Simulation summary

Al at the Σ3 symmetric tilt boundary with (111) boundary plane and [1-10] tilt axis in fcc Cu, 1 solute atom per 0.66 nm² by DFT (r2SCAN) (remark: this method missed its lab check) -> segregation energy from a substitutional site in bulk Cu (negative if bound) (most stable site) 0.00 eV